| Crystal | Symmetry | System | Method | Remark | Formation energy [eV] |
|---|---|---|---|---|---|
| NbPt12Zn3 | P4/mmm | neutral Pt antisite on the Zn site (site 2 of 2), 32-atom cell, chemical potentials of the pure elements | r2SCAN+SOC | doubtful: it includes the strain energy of another functional's geometry | 1.5 |
| La2Au4Al3Si | P-4m2 | neutral Si antisite on the Au site (site 1 of 3), 30-atom cell, chemical potentials of the pure elements | r²SCAN | - | 0.6 |
| BaAu2O2 | I4_1/amd | neutral Ba vacancy, 30-atom cell, chemical potentials of the pure elements | HSE06 | doubtful: it includes the strain energy of another functional's geometry | 6.5 |
| Mg2InN | R-3m | neutral In vacancy, 28-atom cell, chemical potentials of the pure elements | SevenNet-0 (machine-learned potential) | - | 0.1 |
| Ba3ScFe2O9 | P-3m1 | neutral Ba vacancy (site 2 of 2), 30-atom cell, chemical potentials of the pure elements | HSE06 | doubtful: it includes the strain energy of another functional's geometry | 9.7 |
| CaPt2B2C | I4/mmm | neutral B vacancy, 30-atom cell, chemical potentials of the pure elements | LDA | doubtful: it includes the strain energy of another functional's geometry | 3.3 |
| Ni3AgAl4 | P4/mmm | neutral Al antisite on the Ag site, 32-atom cell, chemical potentials of the pure elements | BEEF-vdW | doubtful: it includes the strain energy of another functional's geometry | 0.4 |
| InGa5As3Sb3 | Pmm2 | neutral As antisite on the Sb site (site 1 of 3), 24-atom cell, chemical potentials of the pure elements | r²SCAN | - | -0.5 |